{"formula": "Co(0001) (clean surface)", "case": "Cl atom (bonded to 3 Co of the surface; one of 2 alike) of the adsorbed product of the step MoCl4* → MoCl3* + Cl* (earlier: MoCl5 dissociates at its bond to Cl), areal coverage of 1.19 per square nanometer", "xc": "r2SCAN+rVV10", "remark": "the product may have lower forms", "shortest bond length Cl-Co (to the surface) [Å]": 2.33, "longest bond length Cl-Co (to the surface) [Å]": 2.35, "height above the adsorbate-free surface's top heavy atom [Å]": 1.9}